Relaxed structures from a DFT study of EtOH adsorbed on bare amorphous HfO2

They can include metastable forms and reference structures, such as a clean host or a free molecule. Learned potentials proposed many of the starting structures, and made any amorphous part.

A slab (C2H12Hf28O60), relaxed in r2SCAN+rVV10 with the first 49 atoms held:
102
Lattice="11.0452 0 0 -0.3012 10.8186 0 0 0 32" pbc="T T F"
H 3.936 6.808 5
O 4.146 7.473 5.655
H 0.503 1.544 6.021
H 2.618 3.776 6.006
O 1.034 0.885 6.479
O 1.971 3.436 6.627
H 6.892 8.544 6.691
O 1.544 9.102 6.869
O 9.528 8.735 7.066
Hf 3.057 7.979 7.209
H 4.377 10.627 7.22
O 2.018 6.307 7.3
O 4.565 9.685 7.311
O 6.901 8.257 7.61
Hf -0.088 9.996 7.559
O 10.165 4.413 7.75
Hf 2.333 1.742 7.914
O 4.261 1.958 7.916
Hf 1.026 4.792 7.981
H 6.879 6.044 7.958
O 9.872 0.572 8.287
O 6.962 5.309 8.578
O 7.571 2.533 8.751
Hf 8.725 8.243 8.782
O 1.72 0.124 8.932
Hf 5.617 9.168 9.042
O 1.548 3.061 9.13
Hf 8.717 4.309 9.109
O 3.958 7.954 9.117
Hf 5.618 2.347 9.356
O 9.403 6.454 9.389
O 10.53 9.066 9.431
O 5.564 0.263 9.567
Hf 8.797 1.012 9.78
O 7.66 9.826 9.836
O 0.983 5.385 9.872
O 5.046 4.194 9.951
O 6.887 7.56 9.973
O 9.74 2.813 10.215
Hf 6.206 5.764 10.69
O 1.466 8.172 10.661
Hf 0.733 10.249 10.7
Hf -0.152 6.857 10.828
Hf 0.517 3.438 10.92
O 7.726 4.499 10.956
O 4.279 2.079 11.061
O 6.846 1.814 11.203
Hf 3.387 7.977 11.179
O 5.192 9.052 11.168
O 9.935 0.158 11.287
O 4.137 6.121 11.345
O 0.973 1.487 11.368
O 2.829 10.2 11.497
Hf 5.115 0.277 11.623
O 10.296 5.043 11.585
Hf 7.383 8.718 11.747
Hf 3.963 3.949 11.752
O 9.416 8.072 11.853
O 2.005 4.146 12.187
O 6.752 6.895 12.415
O 6.663 10.428 12.586
Hf 7.41 3.094 12.656
O 5.718 4.439 12.668
O 0.48 9.883 12.759
O 0.497 6.833 12.88
Hf 10.721 1.012 13.006
O 10.941 3.101 13.208
O 3.066 8.164 13.246
O 8.731 1.637 13.408
O 4.45 0.333 13.497
Hf 10.35 5.116 13.56
O 3.74 3.011 13.668
O 8.371 4.687 13.686
Hf 10.261 8.559 13.801
O 7.939 8.656 13.945
Hf 2.345 10.179 13.889
O 1.504 1.188 14.066
Hf 1.834 3.213 14.145
O 6.277 2.495 14.211
Hf 7.58 6.524 14.193
Hf 2.001 6.803 14.286
Hf 7.648 10.752 14.273
O 9.685 10.434 14.453
O 9.579 6.76 14.618
O 3.503 5.494 14.653
Hf 5.084 4.264 14.808
O 0.907 5.013 14.76
O 1.029 8.462 14.927
Hf 4.961 1.107 15.295
O 6.331 5.725 15.397
O 6.63 0.126 15.684
O 3.11 10.705 15.658
H 10.629 2.223 15.989
O 2.186 2.946 16.236
O 4.621 2.903 16.243
H 3.252 2.923 16.413
H 1.624 1.055 16.851
C -0.044 2.434 16.998
C 1.423 2.095 17.119
H 10.819 3.485 17.225
H 10.418 1.818 17.684
H 1.781 2.279 18.135

A slab (C2H12Hf28O60), relaxed in r2SCAN+rVV10 with the first 49 atoms held:
102
Lattice="11.0452 0 0 -0.3012 10.8186 0 0 0 32" pbc="T T F"
H 3.936 6.808 5
O 4.146 7.473 5.655
H 0.503 1.544 6.021
H 2.618 3.776 6.006
O 1.034 0.885 6.479
O 1.971 3.436 6.627
H 6.892 8.544 6.691
O 1.544 9.102 6.869
O 9.528 8.735 7.066
Hf 3.057 7.979 7.209
H 4.377 10.627 7.22
O 2.018 6.307 7.3
O 4.565 9.685 7.311
O 6.901 8.257 7.61
Hf -0.088 9.996 7.559
O 10.165 4.413 7.75
Hf 2.333 1.742 7.914
O 4.261 1.958 7.916
Hf 1.026 4.792 7.981
H 6.879 6.044 7.958
O 9.872 0.572 8.287
O 6.962 5.309 8.578
O 7.571 2.533 8.751
Hf 8.725 8.243 8.782
O 1.72 0.124 8.932
Hf 5.617 9.168 9.042
O 1.548 3.061 9.13
Hf 8.717 4.309 9.109
O 3.958 7.954 9.117
Hf 5.618 2.347 9.356
O 9.403 6.454 9.389
O 10.53 9.066 9.431
O 5.564 0.263 9.567
Hf 8.797 1.012 9.78
O 7.66 9.826 9.836
O 0.983 5.385 9.872
O 5.046 4.194 9.951
O 6.887 7.56 9.973
O 9.74 2.813 10.215
Hf 6.206 5.764 10.69
O 1.466 8.172 10.661
Hf 0.733 10.249 10.7
Hf -0.152 6.857 10.828
Hf 0.517 3.438 10.92
O 7.726 4.499 10.956
O 4.279 2.079 11.061
O 6.846 1.814 11.203
Hf 3.387 7.977 11.179
O 5.192 9.052 11.168
O 9.925 0.157 11.292
O 4.135 6.117 11.347
O 0.961 1.485 11.365
O 2.83 10.205 11.491
Hf 5.113 0.272 11.614
O 10.302 5.038 11.588
Hf 7.385 8.717 11.742
Hf 3.947 3.944 11.755
O 9.412 8.066 11.851
O 2.002 4.132 12.188
O 6.756 6.895 12.415
O 6.661 10.423 12.587
Hf 7.413 3.093 12.665
O 5.712 4.449 12.678
O 0.477 9.871 12.747
O 0.502 6.841 12.871
Hf 10.723 1.012 13.007
O 3.074 8.177 13.233
O 10.937 3.093 13.256
O 8.718 1.632 13.405
O 4.452 0.348 13.487
Hf 10.375 5.11 13.56
O 3.745 3.032 13.716
O 8.384 4.691 13.674
Hf 10.27 8.559 13.793
O 7.949 8.655 13.941
Hf 2.341 10.175 13.889
O 1.515 1.151 14.041
Hf 1.834 3.173 14.223
Hf 7.61 6.532 14.183
O 6.285 2.536 14.252
Hf 2.011 6.817 14.28
Hf 7.654 10.744 14.267
O 9.688 10.432 14.446
O 9.599 6.76 14.62
O 0.941 5.045 14.748
O 3.57 5.587 14.657
Hf 5.103 4.332 14.766
O 1.044 8.477 14.917
Hf 4.955 1.094 15.272
O 6.367 5.741 15.4
O 6.61 0.115 15.659
O 3.136 10.697 15.652
O 2.097 3.043 16.202
O 4.663 2.939 16.303
H 3.68 3.006 16.508
H 0.384 3.866 17.002
C 1.355 3.477 17.33
H 2.291 5.413 17.452
H 1.166 2.608 17.97
C 2.102 4.55 18.095
H 3.062 4.178 18.457
H 1.52 4.884 18.956

A slab (C2H12Hf28O60), relaxed in r2SCAN+rVV10 with the first 49 atoms held:
102
Lattice="11.0452 0 0 -0.3012 10.8186 0 0 0 32" pbc="T T F"
H 3.936 6.808 5
O 4.146 7.473 5.655
H 0.503 1.544 6.021
H 2.618 3.776 6.006
O 1.034 0.885 6.479
O 1.971 3.436 6.627
H 6.892 8.544 6.691
O 1.544 9.102 6.869
O 9.528 8.735 7.066
Hf 3.057 7.979 7.209
H 4.377 10.627 7.22
O 2.018 6.307 7.3
O 4.565 9.685 7.311
O 6.901 8.257 7.61
Hf -0.088 9.996 7.559
O 10.165 4.413 7.75
Hf 2.333 1.742 7.914
O 4.261 1.958 7.916
Hf 1.026 4.792 7.981
H 6.879 6.044 7.958
O 9.872 0.572 8.287
O 6.962 5.309 8.578
O 7.571 2.533 8.751
Hf 8.725 8.243 8.782
O 1.72 0.124 8.932
Hf 5.617 9.168 9.042
O 1.548 3.061 9.13
Hf 8.717 4.309 9.109
O 3.958 7.954 9.117
Hf 5.618 2.347 9.356
O 9.403 6.454 9.389
O 10.53 9.066 9.431
O 5.564 0.263 9.567
Hf 8.797 1.012 9.78
O 7.66 9.826 9.836
O 0.983 5.385 9.872
O 5.046 4.194 9.951
O 6.887 7.56 9.973
O 9.74 2.813 10.215
Hf 6.206 5.764 10.69
O 1.466 8.172 10.661
Hf 0.733 10.249 10.7
Hf -0.152 6.857 10.828
Hf 0.517 3.438 10.92
O 7.726 4.499 10.956
O 4.279 2.079 11.061
O 6.846 1.814 11.203
Hf 3.387 7.977 11.179
O 5.192 9.052 11.168
O 9.936 0.16 11.287
O 4.138 6.122 11.345
O 0.974 1.488 11.37
O 2.829 10.2 11.495
Hf 5.113 0.277 11.623
O 10.296 5.043 11.586
Hf 7.383 8.718 11.746
Hf 3.964 3.949 11.752
O 9.417 8.072 11.854
O 2.005 4.147 12.187
O 6.752 6.895 12.415
O 6.662 10.429 12.585
Hf 7.412 3.094 12.653
O 5.719 4.439 12.667
O 0.481 9.885 12.761
O 0.498 6.832 12.881
Hf 10.723 1.014 13.008
O 10.941 3.102 13.214
O 3.065 8.163 13.248
O 8.731 1.638 13.405
O 4.449 0.328 13.498
Hf 10.348 5.116 13.561
O 3.743 3.006 13.666
O 8.368 4.689 13.687
Hf 10.26 8.56 13.8
O 7.937 8.658 13.943
Hf 2.344 10.18 13.893
O 1.503 1.193 14.07
Hf 1.838 3.219 14.143
O 6.278 2.493 14.206
Hf 7.578 6.526 14.193
Hf 1.999 6.802 14.287
Hf 7.647 10.753 14.271
O 9.684 10.434 14.452
O 3.495 5.483 14.646
O 9.577 6.763 14.618
Hf 5.086 4.261 14.805
O 0.901 5.012 14.766
O 1.028 8.462 14.927
Hf 4.962 1.108 15.293
O 6.325 5.729 15.394
O 6.629 0.125 15.683
O 3.107 10.71 15.661
O 4.633 2.903 16.242
O 2.192 2.962 16.234
H 3.248 2.927 16.417
H 1.576 1.076 16.816
H 0.374 2.384 16.971
C 1.423 2.114 17.121
C 1.844 2.349 18.55
H 2.897 2.097 18.685
H 1.696 3.391 18.837
H 1.257 1.716 19.217

A slab (C2H12Hf28O60), relaxed in r2SCAN+rVV10 with the first 49 atoms held:
102
Lattice="11.0452 0 0 -0.3012 10.8186 0 0 0 32" pbc="T T F"
H 3.936 6.808 5
O 4.146 7.473 5.655
H 0.503 1.544 6.021
H 2.618 3.776 6.006
O 1.034 0.885 6.479
O 1.971 3.436 6.627
H 6.892 8.544 6.691
O 1.544 9.102 6.869
O 9.528 8.735 7.066
Hf 3.057 7.979 7.209
H 4.377 10.627 7.22
O 2.018 6.307 7.3
O 4.565 9.685 7.311
O 6.901 8.257 7.61
Hf -0.088 9.996 7.559
O 10.165 4.413 7.75
Hf 2.333 1.742 7.914
O 4.261 1.958 7.916
Hf 1.026 4.792 7.981
H 6.879 6.044 7.958
O 9.872 0.572 8.287
O 6.962 5.309 8.578
O 7.571 2.533 8.751
Hf 8.725 8.243 8.782
O 1.72 0.124 8.932
Hf 5.617 9.168 9.042
O 1.548 3.061 9.13
Hf 8.717 4.309 9.109
O 3.958 7.954 9.117
Hf 5.618 2.347 9.356
O 9.403 6.454 9.389
O 10.53 9.066 9.431
O 5.564 0.263 9.567
Hf 8.797 1.012 9.78
O 7.66 9.826 9.836
O 0.983 5.385 9.872
O 5.046 4.194 9.951
O 6.887 7.56 9.973
O 9.74 2.813 10.215
Hf 6.206 5.764 10.69
O 1.466 8.172 10.661
Hf 0.733 10.249 10.7
Hf -0.152 6.857 10.828
Hf 0.517 3.438 10.92
O 7.726 4.499 10.956
O 4.279 2.079 11.061
O 6.846 1.814 11.203
Hf 3.387 7.977 11.179
O 5.192 9.052 11.168
O 9.957 0.196 11.285
O 4.157 6.13 11.335
O 1.004 1.504 11.386
O 2.821 10.183 11.528
Hf 5.125 0.292 11.636
O 10.306 5.052 11.603
Hf 3.981 3.963 11.724
O 9.409 8.084 11.834
Hf 7.376 8.717 11.755
O 2.01 4.17 12.175
O 6.748 6.887 12.416
Hf 7.425 3.092 12.645
O 5.735 4.414 12.646
O 6.661 10.447 12.578
O 0.464 9.931 12.748
O 0.483 6.836 12.94
Hf 10.758 1.046 13.034
O -0.058 3.136 13.203
O 3.043 8.112 13.252
O 8.763 1.666 13.399
O 4.418 0.315 13.508
O 3.772 2.939 13.528
Hf 10.357 5.149 13.592
O 8.372 4.694 13.687
Hf 10.236 8.559 13.794
Hf 2.3 10.145 13.835
O 7.899 8.664 13.94
Hf 1.914 3.334 14.047
O 1.563 1.266 14.139
O 6.288 2.417 14.192
Hf 7.533 6.496 14.202
Hf 7.644 10.785 14.265
Hf 2.041 6.828 14.43
O 9.666 10.449 14.433
O 3.372 5.244 14.529
O 9.531 6.775 14.641
Hf 5.064 4.094 14.773
O 0.885 4.987 14.857
O 0.958 8.564 14.859
Hf 4.91 0.975 15.333
O 6.244 5.647 15.35
O 6.641 0.094 15.709
O 3.166 10.396 15.663
O 4.46 2.764 16.12
O 2.983 7.681 16.218
H 5.576 8.27 16.168
H 2.953 8.682 16.211
H 4.263 6.214 16.824
C 3.988 7.212 17.156
C 5.182 8.129 17.175
H 4.928 9.112 17.572
H 5.964 7.692 17.797
H 3.512 7.145 18.136

A slab (C2H12Hf28O60), relaxed in r2SCAN+rVV10 with the first 49 atoms held:
102
Lattice="11.0452 0 0 -0.3012 10.8186 0 0 0 32" pbc="T T F"
H 3.936 6.808 5
O 4.146 7.473 5.655
H 0.503 1.544 6.021
H 2.618 3.776 6.006
O 1.034 0.885 6.479
O 1.971 3.436 6.627
H 6.892 8.544 6.691
O 1.544 9.102 6.869
O 9.528 8.735 7.066
Hf 3.057 7.979 7.209
H 4.377 10.627 7.22
O 2.018 6.307 7.3
O 4.565 9.685 7.311
O 6.901 8.257 7.61
Hf -0.088 9.996 7.559
O 10.165 4.413 7.75
Hf 2.333 1.742 7.914
O 4.261 1.958 7.916
Hf 1.026 4.792 7.981
H 6.879 6.044 7.958
O 9.872 0.572 8.287
O 6.962 5.309 8.578
O 7.571 2.533 8.751
Hf 8.725 8.243 8.782
O 1.72 0.124 8.932
Hf 5.617 9.168 9.042
O 1.548 3.061 9.13
Hf 8.717 4.309 9.109
O 3.958 7.954 9.117
Hf 5.618 2.347 9.356
O 9.403 6.454 9.389
O 10.53 9.066 9.431
O 5.564 0.263 9.567
Hf 8.797 1.012 9.78
O 7.66 9.826 9.836
O 0.983 5.385 9.872
O 5.046 4.194 9.951
O 6.887 7.56 9.973
O 9.74 2.813 10.215
Hf 6.206 5.764 10.69
O 1.466 8.172 10.661
Hf 0.733 10.249 10.7
Hf -0.152 6.857 10.828
Hf 0.517 3.438 10.92
O 7.726 4.499 10.956
O 4.279 2.079 11.061
O 6.846 1.814 11.203
Hf 3.387 7.977 11.179
O 5.192 9.052 11.168
O 9.92 0.155 11.293
O 4.137 6.119 11.346
O 0.959 1.482 11.36
O 2.829 10.204 11.495
Hf 5.116 0.273 11.614
O 10.301 5.04 11.588
Hf 7.386 8.719 11.742
Hf 3.95 3.945 11.754
O 9.412 8.065 11.852
O 2.007 4.133 12.182
O 6.757 6.896 12.414
O 6.661 10.425 12.588
Hf 7.413 3.095 12.665
O 5.714 4.452 12.677
O 0.475 9.869 12.746
O 0.503 6.838 12.873
Hf 10.72 1.011 13.005
O 10.941 3.093 13.239
O 3.071 8.173 13.235
O 8.717 1.635 13.409
O 4.453 0.349 13.487
Hf 10.376 5.109 13.561
O 3.747 3.031 13.716
O 8.385 4.69 13.676
Hf 10.269 8.561 13.795
O 7.949 8.657 13.943
Hf 2.341 10.174 13.883
O 1.513 1.148 14.03
Hf 1.836 3.169 14.214
Hf 7.612 6.534 14.182
O 6.284 2.541 14.251
Hf 2.008 6.815 14.285
Hf 7.651 10.747 14.271
O 9.687 10.433 14.449
O 9.601 6.76 14.62
O 3.567 5.583 14.655
Hf 5.106 4.338 14.767
O 0.939 5.036 14.753
O 1.041 8.478 14.919
Hf 4.945 1.106 15.271
O 6.367 5.748 15.4
O 3.127 10.702 15.649
O 6.601 0.125 15.657
H 10.462 2.644 16.094
O 2.128 2.995 16.189
O 4.671 2.955 16.307
H 3.689 3.026 16.522
H 0.23 1.189 16.704
C -0.039 2.218 16.948
C 1.202 3.033 17.261
H 0.933 4.078 17.462
H 10.319 2.214 17.797
H 1.691 2.634 18.156
